{"compound": "amorphous InGaZnO4", "system": "Ga atom (bonded to 5 O; to 6 O without the defect; 3.65 Å from the defect) at an O vacancy holding two H (charge 0; as two H on metals; the missing O was bonded to 1 Ga and 3 Zn; nearest metals Zn at 1.7 Å, Zn at 1.9 Å, Zn at 2.5 Å, Ga at 3.1 Å and In at 3.4 Å)", "method": "LAK on r²SCAN geometries", "remark": "such values missed their lab check; a learned potential made the glass", "⁷¹Ga quadrupole coupling C_Q (eQV_zz/h) [MHz]": 15.1}